When cubic SRO (space group Pm$\bar{3}$m, #221) is calculated with DFT-LDA (remark: doubtful: it includes the strain energy of another functional's geometry), the ΔE$_f$ is -2.2 eV atom⁻¹.

We ran GGA-PBEsol on a 2D sheet of indium monosulfide (InS) and found that its electron affinity (EA) is 4.5 eV.

We ran PET-OMat-S (machine-learned potential) on ZrSiC2 (space group P63mc) and found that its average volume per atom is 14 Å3/atom.

When hexagonal Hf$_6$BSn$_2$ (space group P$\bar{6}$2m, #189) is calculated with LAK, the electronic density of states near the Fermi level (within about 0.2 eV) is 0.406 states/eV per atom.